According to rigid-ion Morse (force field), ScZn3AlO6 (R3m, #160) has a mean atomic volume of 11.0 A^3/atom.
According to hybrid DFT (HSE06), Pt5Mn (P4/mmm, #123) (remark: not the ground state) has a mean atomic volume of 15.2 A^3/atom.
At the DFT (PBEsol) level, NiRuF6 (P312, #149) shows a mean atomic volume of 11.5 A^3/atom.
According to DFT (PBEsol), Ru2CoAgAl6 (Amm2, #38) (15 GPa) has a mean atomic volume of 12.7 A^3/atom.